FeRuTe4 [#10] was studied in r²SCAN, where its shear modulus μ equals 76.7 GPa, its Young's modulus of elasticity equals 185 GPa, its negative ratio of transverse to axial strain equals 0.21, its crystallographic density Dx equals 8.32 g/cm3, its bulk modulus (K) equals 105 GPa and its universal anisotropy equals 0.35.

Within r²SCAN, KNbV2O8 [#62] is found to have a m*h,b of 7.4 mₑ, a hole eff. mass (c direction) of 11 mₑ and a mh* along a of 17 mₑ.

Within r2SCAN+rVV10, BaAg2SiTe2Se2 [#5] is found to have an elastic constant C11 of 63.6 GPa, an elastic constant C12 of 20.0 GPa, an elastic constant C13 of 24.6 GPa, an elastic constant C22 of 44.1 GPa, an elastic constant C23 of 25.5 GPa and an elastic constant C33 of 72.2 GPa.

Within r2SCAN+rVV10, CsS3 [#2] is found to have an electron effective mass of 1.80 mₑ.